DFT results

According to DFT-r2SCAN, VCrB3 (Cmcm) has a cell volume per atom of 8 Å^3/atom.

At the DFT-r2SCAN level, LaMn<sub>2</sub>Si<sub>2</sub> (#139) shows a small-sphere absorption in water over the 400–700 nm range of 13 μm²/μm³ and a small-sphere absorption in water over the 700–1350 nm range of 4.2 μm²/μm³.

At the DFT-r2SCAN level, Ti<sub>4</sub>ZnSiN<sub>2</sub> (#187) shows an elastic stiffness constant C<sub>11</sub> of 303 GPa, an elastic stiffness constant C<sub>12</sub> of 90.2 GPa, an elastic stiffness constant C<sub>13</sub> of 111 GPa, an elastic stiffness constant C<sub>33</sub> of 295 GPa and an elastic stiffness constant C<sub>44</sub> of 114 GPa.

According to DFT-r2SCAN, CeNiBiH<sub>2</sub> (#194) has a distance between the nearest nickel and hydrogen atoms of 1.58 angstrom, a distance between the nearest nickel and bismuth atoms of 2.57 angstrom and a distance between the nearest cerium and hydrogen atoms of 2.65 angstrom.

At the r2SCAN+rVV10 level, CsRbAu<sub>2</sub>Se<sub>2</sub> (#38) shows a computed direct band gap with SOC of 2.23 eV.

According to DFT-r2SCAN, BaPd2Si (Pmmn) has a ρλ product along the least favorable axis of 157 ×10⁻¹⁶ Ω m².

At the r2SCAN + SOC level, CsRb<sub>4</sub>CuP<sub>2</sub> (#194) shows a valence-band spin splitting of 0.00 meV, a valence-band spin-splitting coefficient α of 0.00 eV Å, a conduction-band spin splitting of 0.00 meV and a SOC-induced spin-splitting parameter α (conduction band) of 0.00 eV Å.

According to DFT-HSE06, CaTi4(PO4)6 (R-3) has a computed E<sub>g</sub>^dir of 4.64 eV and a computed band gap with SOC of 4.64 eV.